First-principles data

Tl2La2PaS6 (C2/m) by HSE06 -> computed smallest direct band-gap energy Eg,dir 2.13 eV
Ba2UCmO6 (Fm-3m) by r2SCAN+U shifted to the HSE06 gap -> energy at which direct absorption first reaches 10 per micrometre 4.27 eV, direct contribution to the absorption coefficient at 589 nm 0.00 per μm, ideal PCE at 0.5 μm absorber thickness (direct transitions only) 0.0 %
Mg2ZrNbN4 (P2/m) by r2SCAN -> formation energy from the elements -1.39 eV atom⁻¹
TiTaB3 (Cmcm) by r2SCAN -> unscreened Drude plasma energy 4.06 eV, smallest principal value of unscreened ħω_p 3.79 eV, energy of the lowest-lying plasmon 23.77 eV, percentage of solar radiation absorbed by an opaque slab 43 %, VLT (10 nm film) 23 %, spectral width of the hyperbolic regime 0.00 eV